First-principles data

| compound | case | method | remark | result |
|---|---|---|---|---|
| bare Cu(111) | reaction MoOF4 → MoOF3* + F*, 0.88 nm² cell, gas at 10 Pa | transition-state theory on r²SCAN+rVV10 | this method missed its lab check on sticking probabilities; the product can fall back, so it assumes a further step that takes 1 s; the saddle may be that of another motion | common logarithm of the net per-site reaction rate in s⁻¹ at 150 °C, competition from other reactions ignored -5.7; common logarithm of the net per-site reaction rate in s⁻¹ at 250 °C, competition from other reactions ignored -5.2; common logarithm of the net per-site reaction rate in s⁻¹ at 350 °C, competition from other reactions ignored -6.2; common logarithm of the net per-site reaction rate in s⁻¹ at 450 °C, competition from other reactions ignored -7.0 |
| a free-standing (111) film of 5 cation layers cut from polar orthorhombic (Pca21) HfO2 | polar axis c, 1×2 cell, with 1 × (O²⁻ added on the positive face and O²⁻ taken off on the negative face) per 90 Å² cell | one-shot HSE06 on r²SCAN+rVV10 orbitals and geometries | not checked against measurements; the k-mesh can miss a band edge | χ (bulk CBM, P⁺ surface) 1.97 eV; electron affinity E_vac − EC (bulk EC, surface with negative bound polarization charge) 1.72 eV |
| InGaZnO4 in the amorphous phase | Zn atom (bonded to 4 O; 3.26 Å from the defect) at an O vacancy holding two H (charge +2; as one H on metal and a hydroxyl; the missing O was bonded to 1 In and 2 Ga; nearest metals Ga at 1.9 Å, Ga at 2.1 Å, In at 2.3 Å, Zn at 2.9 Å and Zn at 3.1 Å) | HSE06 on r²SCAN geometries | such values missed their lab check; a learned potential made the glass; includes a lasting rearrangement of the glass | ⁶⁷Zn NQCC (C_Q) 23.7 MHz |
| interstitial Na impurity in carbon-doped silicon oxide (SiCOH) with 2 CH3 per 3 Si | net charge 0, mean of per-cell minimum-energy sites | r²SCAN | not checked against measurements; the glass is a bond-switching model; charge or spin leaves the guest in some cells | solution energy relative to bulk Na 0.96 eV; insertion energy relative to an isolated Na atom -0.12 eV |